DFT results

Compound  Theory  Remark  Result
Sr/ZnSe(110) Schottky contact  r²SCAN with HSE06 band edges  this method failed a lab check: a barrier's change between two contacts on one III–V crystal; this method failed a lab check: a barrier's change between two nitrides or other such compounds on Si or Ge  electron barrier 0.670 eV; hole barrier 1.62 eV
BiOBr/PtTe2 heterobilayer  r²SCAN+rVV10 with HSE06 band edges  unreliable, as it has next to no gap; this method failed a lab check: barrier for holes  hole barrier from the lower sheet into the upper 3.36 eV
InGaO3(0001) [P6_3/mmc]/LiNbO2(0001) [P6_3/mmc] junction  r²SCAN+rVV10  -  work of separation 1.13 J/m²; shortest distance across 1.87 Å; interface dipole 1.90 eV
NbN(100) [Fm-3m]/NdOCl(001) [P4/nmm] junction  r²SCAN+rVV10  -  shortest distance across 2.86 Å; interface dipole 0.0358 eV